Ti3Au3C2 (space group R-3m, rhombohedral), (0001) surface
functional: r²SCAN
surface energy per unit area: 0.8 J/m2

Th2RhP (space group Cmcm, orthorhombic)
functional: r²SCAN
atomic volume: 24 Å3/atom

Ir6ZnAl5 (space group P-3m1, trigonal)
functional: r²SCAN
density: 13.98 g/cc
energy above the convex hull of competing phases: -9 meV/atom
cohesive energy: 6.13 eV per atom
N(EF): 0.11 per eV per atom

KNaLi2Ge12P12 (space group Pm)
functional: r²SCAN+rVV10
density: 3.60 g/cc
energy above the convex hull of competing phases: 36 meV/atom
cohesive energy: 3.64 eV per atom

orthorhombic Bi2Se3 (space group Pnma, orthorhombic)
functional: vdW-DF-cx
ΔEf: -0.4 eV per atom
experiment: Bi2Se3 (R-3m): formation enthalpy -140.2 kJ/mol

SrY3Si4 (space group Pmmn, orthorhombic)
functional: r²SCAN+rVV10
compression modulus: 72 GPa

BiSbClF7 (space group P-1, triclinic)
functional: HSEsol
atomic volume: 22 Å3/atom

TlLa2AlTa2O10 (space group C2/c, monoclinic)
functional: r²SCAN
calculated bandgap energy: 3.0 eV